HSE gives an O vacancy with added NH near the interface of nitrided SiO2 on the polar faces of 4H-SiC (0.9 Å into the amorphous SiO2 from interface 1, the Si face, (0001), of 4H-SiC against nitrided SiO2) (remark: one site in one model; a metastable level; the passivant doesn't stay bonded at the defect; this method missed its lab check) an E_t − E_v (-1/-2), 4H-SiC of 2.55 eV.
PBE0-D3(BJ)/SMD//B3LYP-D4 with no outer waters gives the aqueous conversion of [Zr(C4H2O4)(OH)2(H2O)2] (distorted octahedral, singlet, ligand bound by 2 carboxyl O) to [Zr(C4H2O4)(OH)2(H2O)3] (capped trigonal prismatic, singlet, ligand bound by 2 carboxyl O) (balanced by liquid water; ligand, in any protonation state: maleate) (remark: not checked against measurements) a standard ΔG at 25 °C of 23.2 kJ/mol.